Computed values

Crystal	Symmetry	System	Functional	Result
Be3Hg2ZnS6 (beryllium mercury zinc sulfide)	P3m1, no. 156	-2.4% equibiaxial strain in (0001)	r2SCAN meta-GGA	cell length a 3.603 angstrom; cell parameter along the c axis 19.25 angstrom; calculated density 5.264 g/cc; average distance from each atom to its closest neighbor 2.203 angstrom; shortest Hg–neighbor distance in the first coordination shell 2.432 angstrom; longest Hg bond length in the first coordination shell 2.521 angstrom
ZrNbSn intermetallic	I4/mmm, no. 139	+3% equibiaxial strain in (110)	r2SCAN meta-GGA	cell length a 4.084 angstrom; cell parameter along the c axis 16.04 angstrom; calculated density 7.525 g/cc; average distance from each atom to its closest neighbor 2.877 angstrom; shortest Sn–neighbor distance in the first coordination shell 2.901 angstrom; longest Sn bond length in the first coordination shell 3.046 angstrom